Calculated properties

Crystal  Space group  Theory  Theoretical band gap [eV]
Li$_{4}$Zn$_{2}$GaVS$_{8}$  C2  HSE06  2.01